Computed values

Q: What does PBEsol give for tin-site arsenic (As_Sn) in Sn₄Au (C2/c) (1 in every 24 substituted)?
A: The lattice constant a is 6.494 Å, the lattice parameter b is 11.68 Å, the lattice constant c is 6.491 Å, the mean distance between the dopant and its 4 nearest neighbours is 2.840 Å and the ΔV/V (per-atom volumes) is -1.614 %.

Task: estimate the PBEsol result for the (100) facet of SnInAu₂ (Pmn2₁) (d_slab = 4.0 Å) (remark: doubtful).
Answer: DOS within ~0.2 eV of E_F 0.362 states/eV per atom